* Zn2PtO4 in Cmmm: r2SCAN average volume per atom 11.4 Å³ per atom
* ZrTaB4 in P6/mmm, no spin: r2SCAN average volume per atom 9.7 Å³ per atom